Calculated properties

Within r2SCAN+rVV10, Ba2GaSbS5 (#36) is found to have an a-axis hole effective mass of 0.58 m_e, a mh* along c of 1.1 m_e and an effective mass of holes in the b direction of 6.7 m_e. Within r2SCAN+rVV10, GeAs2Se4 (#166) is found to have an ab-plane hole mass of 0.39 m_e and a mh* along c of 0.25 m_e. Ba3Pb2MgO6 (P-3m1) was studied in DFT (r2SCAN), where its ab-plane hole mass equals 3.6 m_e and its mh* along c equals 7.5 m_e. Within DFT (r2SCAN), Cm2Ta2O7Cl2 (C2/m) is found to have a valence-band hole effective mass at an angle of 6° to a of 8.3 m_e, an effective mass of holes in the b direction of 21 m_e and an effective mass of holes at 6° to the ab-plane normal of 25 m_e. Ni(BF4)2 (#15) was studied in r2SCAN+U+rVV10, where its effective hole mass along a direction tilted 2° from the c axis equals 23 m_e. Within DFT (r2SCAN), Pb2EuSbO6 (R-3) is found to have an ab-plane hole mass of 2.4 m_e and a mh* along c of 2.5 m_e. Within r2SCAN+rVV10, KVBrCl6 (C2) is found to have an effective mass of holes at 12° to the ab-plane normal of 9.6 m_e, a valence-band hole effective mass at an angle of 12° to a of 13 m_e and an effective mass of holes in the b direction of 28 m_e. TlGaI4 (#14) was studied in r2SCAN+rVV10, where its effective mass of holes in the b direction equals 2.4 m_e, its a-axis hole effective mass equals 2.6 m_e and its effective hole mass along the ab-plane normal equals 4.4 m_e. Within DFT (r2SCAN), AlPO4 (#4) is found to have an effective mass of holes in the b direction of 1.6 m_e and a mh* along c of 3.6 m_e. Within r2SCAN+rVV10, C6H4Cl2CoN2 (Pnma) is found to have an effective mass of holes in the b direction of 5.4 m_e and an a-axis hole effective mass of 36 m_e. Within r2SCAN+rVV10, Tl3OF (#11) is found to have an effective hole mass along a direction tilted 9° from the c axis of 0.32 m_e, a valence-band hole effective mass at an angle of 9° to the reciprocal axis a* of 1.0 m_e and an effective mass of holes in the b direction of 2.6 m_e. Within r2SCAN+U, V3O5F (#2) is found to have a valence-band hole effective mass at an angle of 12° to the reciprocal axis a* of 3.9 m_e, a hole eff. mass (12° from [1−11]) of 8.0 m_e and an effective mass of holes at 29° to the ac-plane normal of 9.4 m_e.